MgZn₄S₅ [R3m, no. 160] by GGA-PBEsol => cell volume per atom 19.8 Å3/atom
GaAlO₃ [R3̄, no. 148] by GGA-PBEsol => lowest q = 0 optical phonon frequency ν_opt (minus sign if imaginary) 177.5 cm⁻¹